Calculated properties

We ran rev-vdW-DF2 on 1T-platinum disulfide (P$\bar{3}$m1) and found that its formation energy is -0.41 eV per atom. As measured, it has a formation enthalpy of -26.64 kcal/mol (298 K).
When trigonal Ga$_{3}$Mo$_{4}$Se$_{11}$ (P321) is calculated with hybrid DFT (HSE06), the formation energy is -0.74 eV per atom.